Computed values

vdW-DF-cx run on Mg2V2I3Br5 [Cm] (remark: not the ground state; doubtful: it includes the strain energy of another functional's geometry) finished: energy of mixing ΔE_mix (reference states: MgVI4 and MgVBr4, both in space group P2/m) = 5.183 meV atom⁻¹